AlSe [C2/m] / r²SCAN+D3(BJ) / mean electron effective mass 0.44 electron masses
rhombohedral FeBiO3, Ti substituting for Fe (Ti_Fe), 1-in-6 replacement / GGA-PBE (remark: doubtful: the moment doesn't fit the electron count, so bands are partly filled on this k-mesh) / computed widest gap near the Fermi level 1.084 eV / computed gap between filled and empty levels 0.000 eV
TaVO4 [Cmmm], neutral Ta vacancy (Vac_Ta), 24-atom supercell / GGA-PBE / density of states within about 0.4 eV of the Fermi level 0.236 states/eV per atom / spin polarisation near the Fermi level 76.96 % / net spin moment of the cell 2.999 μB / largest spin moment on one atom 1.004 μB
Ga3In9Se6TeS5 [P31m] / r²SCAN+D4 (remark: doubtful: it includes the strain energy of another functional's geometry) / energy of mixing from In3GaSe2S2 and In3GaSe2Te2 in the P3m1 structure -0.789 meV/atom